DFT results

Q: What does rev-vdW-DF2 give for N$_{3}$I (Cmc2$_{1}$, No. 36) (at p = 4 GPa)?
A: The mean electron effective mass is 2.41 electron masses.